zinc-blende gallium phosphide [#216], vacancy on the P sublattice adjacent to a vacancy on the Ga sublattice, charge +1, spin 1/2, about Cs symmetry, nucleus: P with 4 Ga at 2.36 to 2.38 Å, 3.86 Å from the atom with the most spin, mean of 2 alike
functional: DD-PBE0 on HSE06 geometries
remark: the isotropic part lacks core polarization
³¹P Fermi contact hyperfine constant: 28.1 MHz
b(³¹P) (A∥ = a + 2b): 18.0 MHz